Calculated properties

| Crystal | Symmetry | Functional | Result |
|---|---|---|---|
| SnSi₆C₇ | R3m | PET-OMat-S (machine-learned potential) | shear modulus (VRH average) 149.0 GPa; E_VRH 352.9 GPa; elastic stiffness constant C11 402.0 GPa; elastic stiffness constant C12 85.52 GPa; elastic stiffness constant C13 58.21 GPa; elastic stiffness constant C33 469.4 GPa |
| Sc₂LuF₉ | Cmmm | PBEsol | bulk elastic modulus 92 GPa |